Computed values

the reaction AlHCl* → AlCl* + H* on Ru(0001) was studied in r²SCAN+rVV10//rev-vdW-DF2 (remark: this method puts whole depositions too far uphill), where its ΔE of reaction with adsorbates at infinite separation equals -0.05 eV.